Calculated properties

With ωB97M-V//r²SCAN+rVV10, we obtain for EtSH adsorbed on amorphous SiO2 with 4.1 Si-CH3 per nm² (molecularly adsorbed at 0.69 per nm²) (remark: not checked against measurements; one small patch, and a learned potential made the glass) an adsorption energy, defined as E(adsorbate/surface) − E(surface) − E(free adsorbate) of -0.57 eV.